First-principles data

Compound  Symmetry  Case  Theory  Remark  Result  observed
ordered PbZr<sub>0.5</sub>Hf<sub>0.5</sub>O<sub>3</sub>  Amm2, #38  -  PBEsol  -  cell volume per atom 14.2 Å3/atom  -
HfPtSe<sub>4</sub>  P2/m, #10  external pressure of 4 GPa  PBE+D3(BJ)  -  cell parameter a 5.628 Å; b-axis length 3.701 Å; c-axis length 5.945 Å; calculated density 9.258 g/cm^3; ⟨d<sub>NN</sub>⟩ 2.562 Å; shortest Pt nearest-neighbour distance 2.528 Å  -
TiMoS<sub>4</sub>  P-6m2, #187  -  PBE+D3(BJ)  -  lowest q = 0 optical phonon frequency ν<sub>opt</sub> (minus sign if imaginary) 34.06 cm⁻¹  -
CoPd2Ni3  C2  -3% uniaxial strain along [001]  PBEsol  -  first-shell Ni bond distance (max.) 2.842 Å; average strain perpendicular to the loading direction 1.177 %  -
manganese chromite (MnCr<sub>2</sub>O<sub>4</sub>)  I4<sub>1</sub>md, #109  (100)-plane biaxial strain: +3%, cell clamped out of plane  WC  -  net magnetization 0.00 μB per atom  unstrained MnCr2O4 (phase not stated): saturation moment per atom 0.171 μB (4.2 K, measured at 10 kOe)
ordered Zn<sub>0.5</sub>Cd<sub>0.5</sub>PbO<sub>2</sub>  P4mm, #99  -  MACE-MPA-0 (machine-learned potential)  doubtful: it includes the strain energy of another functional's geometry  E<sub>form</sub> -1.11 eV/atom  -
VNbC<sub>2</sub>  P-6m2, #187  external pressure of 15 GPa  PBE  -  net magnetization 0.15 μB per atom  -
ZrHf2O6  C222  -  mBJ  doubtful  directionally averaged hole effective mass (harmonic mean) 2.906 m_e  -